[ωB97M-V//ωB97X-D3(BJ)] gaseous V(O)Me⁺, cation of: methyloxovanadium: ground-state spin multiplicity = 2
[r²SCAN+rVV10] wurtzite Al0.75Sc0.25N with silicon substituted on 6.25% of cation sites and a compensating cation-vacancy concentration of 2.08% of cation sites, (0001) film, +3% epitaxial strain, one Al32Sc12Si3N48 SQS supercell (remark: not checked against measurements): longitudinal sound speed along c at open circuit = 8.66 km/s
[rev-vdW-DF2] single Cl dopant replacing a host atom 4.6 Å under the Pt(111) surface (remark: this method missed its lab check on pure metals): substitution energy (Cl taken from gaseous HCl minus ½ H2, Pt returned to solid Pt) = 3.27 eV
[r2SCAN meta-GGA] InGaZnO4 in a low-density amorphous state at 4.75 g/cm³, Ga atom (neighbours O at 1.73, 1.79 and 1.81 Å; nearest metal Ga at 2.96 Å; 2.45 Å from the defect) at an O vacancy (charge +2; the missing O was bonded to 1 In and 1 Ga; nearest metals In at 2.4 Å, Ga at 2.5 Å, In at 3.0 Å, Ga at 3.3 Å and Zn at 3.3 Å) (remark: such values missed their lab check; a learned potential made the glass; includes a lasting rearrangement of the glass): quadrupole coupling C_Q of ⁷¹Ga = 60.0 MHz, field-gradient asymmetry η = 0.41
[PBEsol ΔSCF on r²SCAN+rVV10 geometries] Si(100)-(2×1), with one F on each dimer atom, surface Si atom (bonded to 2 Si, and to O of the adsorbate; 1.4 Å below the adsorbate-free surface's top heavy atom) beside intact adsorbed MoO2Cl2, coverage 0.85 per nm² (remark: its lab check passed, but had no case like this; a bond of the surface opens): core-level Si 2p3/2 binding energy (from the vacuum level of the adsorbate-free surface, calibrated to one measured line) = 106.16 eV, core-level Si 2p3/2 binding-energy shift (relative to the substrate's own line) = 0.52 eV
[CCSD(T)//ωB97X-D3(BJ)] Cl⁻ production by DEA to gas-phase Si(CF3)Cl3 with Si(CF3)Cl2 as the neutral fragment (remark: not checked against measurements): thermochemical threshold energy at 0 K = 1.23 eV
[r²SCAN ΔSCF] amorphous In-Ga mixed oxide with a molar In-to-Ga ratio of 3:1, O atom (neighbours Ga at 1.81 Å (which has 4 O), In at 2.04 Å (5 O), In at 2.22 Å (6 O); 2.91 Å from the defect) at an O vacancy holding one H (charge -1; as H on metal; the missing O was bonded to 1 In and 2 Ga; nearest metals Ga at 1.8 Å, In at 2.0 Å, Ga at 2.7 Å, Ga at 3.0 Å and Ga at 3.5 Å) (remark: not checked against measurements; a learned potential made the glass; it may ionize in a larger cell; metals trap two of the electrons, and in HSE06 such forms are almost never as stable as charge +1; without the cell's charged background, about 0.2 eV higher per unit of positive charge): core-level O 1s binding-energy shift (relative to its element's mean in the defect-free film) = -0.30 eV
[scalar-relativistic PBE0] an isolated pair of neutral C and As atoms, lowest electronic state found, head-on collision, by centre-of-mass energy (remark: not checked against measurements): distance of closest approach (at 1000 eV) = 0.3709 Å, distance of closest approach (at 3000 eV) = 0.2262 Å